DFT results

Within r2SCAN, trigonal tungsten aluminum silicide WAlSi in P3$_{2}$12 is found to have a ρ of 9.34 g/cm³, a formation energy with respect to competing phases of -6 meV/atom, a crystal binding energy relative to isolated atoms of 5.66 eV/atom and a N(E$_{F}$) of 0.49 per eV per atom.
Within r2SCAN, monoclinic silver lanthanum selenide AgLaSe$_{2}$ in P2$_{1}$/c is found to have a ρ of 6.60 g/cm³, a formation energy with respect to competing phases of -14 meV/atom and a crystal binding energy relative to isolated atoms of 4.50 eV/atom.
triclinic Cr$_{7}$Se$_{9}$Cl$_{3}$ in P1 was studied in r2SCAN, where its ρ equals 4.78 g/cm³ and its crystal binding energy relative to isolated atoms equals 3.64 eV/atom.
LiBi3O4Cl2 in Amm2 was studied in r²SCAN+rVV10, where its ρ equals 7.21 g/cm³, its formation energy with respect to competing phases equals 5 meV/atom and its crystal binding energy relative to isolated atoms equals 3.90 eV/atom.
TaV2B4 in Immm was studied in r2SCAN, where its ρ equals 8.52 g/cm³, its formation energy with respect to competing phases equals 6 meV/atom, its crystal binding energy relative to isolated atoms equals 6.86 eV/atom and its N(E$_{F}$) equals 0.37 per eV per atom.
Within r2SCAN, tetragonal Li-Pd compound Li$_{13}$Pd$_{3}$ in P4/nmm is found to have a ρ of 2.66 g/cm³, a formation energy with respect to competing phases of 10 meV/atom, a crystal binding energy relative to isolated atoms of 2.25 eV/atom and a N(E$_{F}$) of 0.33 per eV per atom.
CrGe2O6 in P42/mnm was studied in r²SCAN+U, where its ρ equals 5.78 g/cm³ and its formation energy with respect to competing phases equals 27 meV/atom.
Within PBE, GdPt5 in P6/mmm is found to have a ρ of 16.90 g/cm³, a formation energy with respect to competing phases of -55 meV/atom, a crystal binding energy relative to isolated atoms of 5.92 eV/atom and a N(E$_{F}$) of 0.73 per eV per atom.
hexagonal radium niobium oxide RaNbO$_{3}$ in P6$_{3}$/mmc was studied in r2SCAN, where its ρ equals 8.06 g/cm³ and its crystal binding energy relative to isolated atoms equals 6.26 eV/atom.
Hg3AsS4Cl in P63mc was studied in r²SCAN+D4, where its ρ equals 6.35 g/cm³ and its formation energy with respect to competing phases equals 9 meV/atom.
Within r²SCAN+rVV10, orthorhombic MnI$_{2}$·2H$_{2}$O in Immm is found to have a ρ of 3.82 g/cm³ and a crystal binding energy relative to isolated atoms of 3.35 eV/atom.
Within r2SCAN, tetragonal cesium lithium sulfide CsLi$_{5}$S$_{3}$ in P4/mmm is found to have a ρ of 2.52 g/cm³, a formation energy with respect to competing phases of 49 meV/atom and a crystal binding energy relative to isolated atoms of 3.36 eV/atom.
Within r²SCAN+U, orthorhombic vanadium trioxide (V$_{2}$O$_{3}$) in Cmc2$_{1}$ is found to have a ρ of 3.10 g/cm³ and a formation energy with respect to competing phases of 258 meV/atom. Experiment gives V2O3 (karelianite, corundum type, R-3c) a density of 5.021 g/cm³ (from X-ray cell).
rhombohedral thallium zinc fluoride Tl$_{3}$Zn$_{2}$F$_{7}$ in R3m was studied in r2SCAN, where its ρ equals 6.52 g/cm³, its formation energy with respect to competing phases equals 95 meV/atom and its crystal binding energy relative to isolated atoms equals 3.44 eV/atom.
Within r2SCAN, hexagonal calcium aluminum germanide CaAlGe in P-6m2 is found to have a ρ of 3.39 g/cm³, a formation energy with respect to competing phases of 42 meV/atom, a crystal binding energy relative to isolated atoms of 3.71 eV/atom and a N(E$_{F}$) of 0.33 per eV per atom.
rhombohedral zinc indium telluride (ZnIn$_{2}$Te$_{4}$) in R3m was studied in r²SCAN+rVV10, where its ρ equals 5.93 g/cm³, its formation energy with respect to competing phases equals 74 meV/atom and its crystal binding energy relative to isolated atoms equals 2.83 eV/atom. Measurements on ZnIn2Te4 (defect chalcopyrite, I-4) find a density of 5.83 g/cm³.